Computed values

When Al3 Ba1 In1 (F222, No. 22) is calculated with r2SCAN meta-GGA (remark: doubtful), the electronic DOS in a window of about ±0.4 eV centered on the Fermi energy is 0.256 states/eV per atom.

We ran B3LYP on Cd1 O6 Ti1 W1 (P312, No. 149) and found that its c<sub>33</sub> is 132.6 GPa, its c<sub>44</sub> is 30.99 GPa, its Poisson's ratio (Voigt–Reuss–Hill average) is 0.326, its longitudinal wave velocity of the polycrystalline aggregate is 5.409 km/s, its S-wave velocity of the polycrystalline material is 2.751 km/s and its elastic-constant Debye temperature T<sub>D</sub> is 395.7 K.

When In5 Y1 Zn1 (P4/mmm, No. 123) is calculated with PET-OMAD-S (machine-learned potential), the shear modulus (VRH average) is 12.14 GPa, the E<sub>Hill</sub> is 33.96 GPa, the c<sub>11</sub> is 64.73 GPa, the c<sub>12</sub> is 50.11 GPa, the c<sub>13</sub> is 51.46 GPa and the c<sub>33</sub> is 68.57 GPa.

When Ba2 Ca7 Mg2 Sr1 (I4mm, No. 107) is calculated with r2SCAN meta-GGA, the ΔE<sub>f</sub> is 0.00 eV per atom.